Compound	Space group	Theory	Result	lab value
K3YbV2O8	No. 164	DFT (r2SCAN)	density 3.85 g/cm^3; E_compound − E_competing phases -37 meV/atom; cohesive energy of the solid 5.34 eV atom⁻¹	-
LaMnNiGe2	No. 119	DFT (r2SCAN)	density 7.18 g/cm^3; E_compound − E_competing phases 18 meV/atom; cohesive energy of the solid 4.58 eV atom⁻¹; DOS at the Fermi level 0.36 per eV per atom	-
CrVF5	C2/c	r²SCAN+U	density 3.79 g/cm^3	-
LuMn2	No. 63	DFT (r2SCAN)	density 8.36 g/cm^3; E_compound − E_competing phases 17 meV/atom; cohesive energy of the solid 3.70 eV atom⁻¹; DOS at the Fermi level 0.74 per eV per atom	-
LiInS2	No. 115	DFT (r2SCAN)	density 3.40 g/cm^3; cohesive energy of the solid 3.60 eV atom⁻¹	LiInS2 (Pna21): density = 3.44 g/cm³ (single crystal, annealed, rose-coloured)
HgZnO2	No. 119	DFT (r2SCAN)	density 7.56 g/cm^3; E_compound − E_competing phases 123 meV/atom; cohesive energy of the solid 2.80 eV atom⁻¹	-
La3NbO7	Cmcm	DFT (r2SCAN)	density 6.27 g/cm^3; E_compound − E_competing phases -33 meV/atom; cohesive energy of the solid 7.04 eV atom⁻¹	-
Li2Sr2Te3	No. 166	DFT (PBE)	density 4.29 g/cm^3; E_compound − E_competing phases 2 meV/atom; cohesive energy of the solid 3.40 eV atom⁻¹	-
V3SiB4	No. 187	DFT (r2SCAN)	density 5.07 g/cm^3; E_compound − E_competing phases 44 meV/atom; cohesive energy of the solid 6.15 eV atom⁻¹; DOS at the Fermi level 0.34 per eV per atom	-
CuPd2Cl6	C2/m	r²SCAN+rVV10	density 3.94 g/cm^3; E_compound − E_competing phases 35 meV/atom; cohesive energy of the solid 3.03 eV atom⁻¹	-
Tl2PtI5	P2/m	r²SCAN+rVV10	density 6.72 g/cm^3; E_compound − E_competing phases 39 meV/atom; cohesive energy of the solid 2.69 eV atom⁻¹	-
CsCoCl3	P63/mmc	r²SCAN+U	density 3.58 g/cm^3	-
NiOsO3(OH)	P21	r²SCAN+U	density 8.05 g/cm^3; E_compound − E_competing phases -6 meV/atom	-
LuCu4In	F-43m	DFT (r2SCAN)	density 10.07 g/cm^3; E_compound − E_competing phases -60 meV/atom; cohesive energy of the solid 4.03 eV atom⁻¹; DOS at the Fermi level 0.09 per eV per atom	-
Li3Al	No. 194	DFT (PBE)	density 1.16 g/cm^3; E_compound − E_competing phases 68 meV/atom; cohesive energy of the solid 2.13 eV atom⁻¹; DOS at the Fermi level 0.47 per eV per atom	-
CsAgMgI4	No. 23	DFT (r2SCAN)	density 4.01 g/cm^3; E_compound − E_competing phases 6 meV/atom; cohesive energy of the solid 2.61 eV atom⁻¹	-